Simulation summary

At the mTASK level, a neutral C-on-Si antisite defect in Ti$_2$CSi MAX phase (32 atoms/cell) shows a mean density of states in a window of roughly ±0.4 eV centred on E$_F$ of 0.344 states/eV per atom. At the HSE12s level, Zn substituting for Au in BaMg2AuSi (space group I4mm) (1 in 5) shows a mean density of states in a window of roughly ±0.4 eV centred on E$_F$ of 0.363 states/eV per atom. At the GGA-PBEsol level, Re substituting for Fe in Fe3Ge (space group Pm-3m) (16.7% Re) shows a mean density of states in a window of roughly ±0.4 eV centred on E$_F$ of 0.842 states/eV per atom, a spin polarisation of the electronic states near the Fermi level of -24.32 %, a net μ$_{spin}$ per cell of 12.51 μ_B and a largest local magnetic moment (spin contribution) of 2.524 μ_B. According to HSE06, Ni3InN (space group Pm-3m) has a mean density of states in a window of roughly ±0.4 eV centred on E$_F$ of 0.196 states/eV per atom. According to LDA, neutral B at an interstitial site in Ag$_3$GaTe$_4$ (space group I-42m) (32 atoms/cell) has a mean density of states in a window of roughly ±0.4 eV centred on E$_F$ of 0.478 states/eV per atom. According to r²SCAN-L, YIrBi (space group P31m) has a mean density of states in a window of roughly ±0.4 eV centred on E$_F$ of 0.488 states/eV per atom. At the GGA-PBEsol level, a neutral Ge-on-C antisite defect (site 1 of 3) in Ge$_8$Si$_5$C$_3$ (space group Cm) (48 atoms/cell) shows a mean density of states in a window of roughly ±0.4 eV centred on E$_F$ of 0.147 states/eV per atom. At the r²SCAN level, a neutral Mo-site vacancy in TiMoN$_2$ (space group P6$_3$/mmc) (32 atoms/cell) shows a mean density of states in a window of roughly ±0.4 eV centred on E$_F$ of 0.491 states/eV per atom. According to HSE06, a neutral Al vacancy in Ti7Al (space group Fm-3m) (32-atom cell) has a mean density of states in a window of roughly ±0.4 eV centred on E$_F$ of 1.074 states/eV per atom. According to LDA, Bi replacing In in L12 Pt$_3$In (site fraction 1/8) has a mean density of states in a window of roughly ±0.4 eV centred on E$_F$ of 0.642 states/eV per atom. According to HSE06, Ir$_2$ZnAl (space group P4/mmm) has a mean density of states in a window of roughly ±0.4 eV centred on E$_F$ of 0.188 states/eV per atom. At the r²SCAN level, a neutral Nb vacancy (site 2 of 4) in Nb8RuAl3C4 (space group Imm2) (32-atom cell) shows a mean density of states in a window of roughly ±0.4 eV centred on E$_F$ of 0.390 states/eV per atom. At the r²SCAN level, La$_2$InSi$_2$ (space group P4/mbm) shows a mean density of states in a window of roughly ±0.4 eV centred on E$_F$ of 0.439 states/eV per atom. According to HSE06, neutral H at an interstitial site in ordered ScAs$_{0.25}$Sb$_{0.75}$ (space group Cmmm) (32 atoms/cell) (remark: doubtful: the average over energy may be far from the value at the Fermi level itself, and can even change the other way) has a mean density of states in a window of roughly ±0.4 eV centred on E$_F$ of 0.134 states/eV per atom. According to r²SCAN+rVV10, Ni replacing Co in Ta$_9$Co$_2$S$_6$ (space group P-62m) (site fraction 1/4) has a mean density of states in a window of roughly ±0.4 eV centred on E$_F$ of 0.481 states/eV per atom. At the GGA-PBEsol level, PdNi$_5$PtGe$_4$ (space group P3m1) shows a mean density of states in a window of roughly ±0.4 eV centred on E$_F$ of 0.550 states/eV per atom.